Li4SrN2 in I41/amd by r2SCAN with spin–orbit coupling -> valence spin splitting 0.00 meV, valence spin splitting coefficient α 0.00 eV Å, conduction spin splitting 0.00 meV, conduction spin splitting coefficient α 0.00 eV Å
triclinic Si2C3H6Cl4 in P-1 by r2SCAN with spin–orbit coupling -> valence spin splitting 0.00 meV, valence spin splitting coefficient α 0.00 eV Å, conduction spin splitting 0.00 meV, conduction spin splitting coefficient α 0.00 eV Å
monoclinic HgPbRb2O4 in C2 by r2SCAN with spin–orbit coupling -> valence spin splitting 11 meV, conduction spin splitting 0.00 meV, conduction spin splitting coefficient α 0.07 eV Å
monoclinic La2CaB10O19 in C2 by r2SCAN with spin–orbit coupling -> valence spin splitting 1 meV, conduction spin splitting 10 meV